[PBEsol ΔSCF on r2SCAN+rVV10 geometries] clean Co(0001) surface, surface Co atom (bonded to 9 Co, and to B of the adsorbate; 0.1 Å above the adsorbate-free surface's top heavy atom; one of 2 alike) beside reacted B2H6 (split into B2H5 (on Co) and H (on Co)), areal coverage of 1.19 per square nanometer (remark: its lab check passed, but had no case like this; its calibration, in a metal, may not carry over; other products may be lower; about the mean of a spin-split line): core-level Co 2p3/2 binding energy (from the Fermi level, calibrated to one measured line) = 778.17 eV
[r2SCAN ΔSCF on r2SCAN+rVV10 geometries] (111)-oriented CoSi₂ with a bare surface ending in the atomic planes Si, Co, Si, surface Co atom (bonded to 7 Si, and to W of the adsorbate; 0.2 Å below the adsorbate-free surface's top heavy atom) beside reacted WF6 (split into F5W (on Co and Si) and F (on Si)), areal coverage of 0.91 per square nanometer (remark: its lab check passed, but had no case like this; its calibration, in a metal, may not carry over; other products may be lower): core-level Co 2p3/2 binding energy (from the Fermi level, calibrated to one measured line) = 779.30 eV